[HSEsol] Mg4NiAu2 in R-3m, no. 166: calculated band gap = 0.00 eV
[HSE06] MgV4O10 in P-1, neutral V vacancy (4-fold site), 30-atom cell, from the pure elements: defect formation enthalpy ΔH_f = 10.99 eV
[PBEsol] Sc4In2O(001) in I4/mmm, no. 139, film thickness 15.1 Å: WF = 3.61 eV
[PBEsol] Ti2SiGe3 in C2: volume = 15.1 Å^3/atom
[PBEsol] HfCl2Br2 in P2/c, no. 13, Se replacing Br, substituted fraction x = 1/12: total magnetic moment per cell = 1 μB, maximum site-projected spin moment = 0.861 μB
[EAM (force field)] TiTa2W2Mo4 in C2/m: B_0 = 233 GPa
[HSE12] SmNi2Ge2 in I4/mmm, (100) surface, 4.1 Å film (remark: doubtful: it includes the strain energy of another functional's geometry): surface formation energy = 1.23 J m⁻²
[PBEsol] FrYO2 in P63/mmc, no. 194: Debye temperature from elastic wave velocities = 293.9 K
[r2SCAN] Pt5NiP in P4/mmm, As substituting for P, 1 in 4 (remark: doubtful): density of states within about 0.4 eV of the Fermi energy = 0.840 states/eV per atom, spin polarisation near the Fermi level = -43.54 %, total magnetic moment per cell = 7.17 μB, maximum site-projected spin moment = 1.134 μB
[PET-OMAD-S+D3(BJ) (machine-learned potential)] HfSiC2 in P3m1, no. 156, neutral missing C atom (site 3 of 8), 48-atom supercell, elemental reference states: defect formation enthalpy ΔH_f = 2.24 eV
[HSE06] Na2PtS2 in Immm, no. 71: calculated minimum vertical band gap = 2.667 eV
[PET-MAD-S 1.6 (machine-learned potential)] Hf4P5 in I4/m, no. 87: enthalpy of formation = -1.26 eV/atom
[r2SCAN] AgBGeO4 in I-4, no. 82, Be replacing B, substituted fraction x = 1/4: total magnetic moment per cell = 1 μB, maximum site-projected spin moment = 0.147 μB
[SG4] Ta2VRh in P42/mmc, no. 131, Ti replacing Ta, substituted fraction x = 1/16 (remark: doubtful: it includes the strain energy of another functional's geometry): substitution energy E_sub = -0.40 eV
[PBE0] TiVO4 in Pca21, no. 29: maximum site-projected spin moment = 0.831 μB
[LDA] InAsS3, neutral As-on-S antisite (next to 2 As and 1 In) in a sheet, 20-atom supercell, elemental reference states (remark: doubtful: it includes the strain energy of another functional's geometry): defect formation enthalpy ΔH_f = 1.45 eV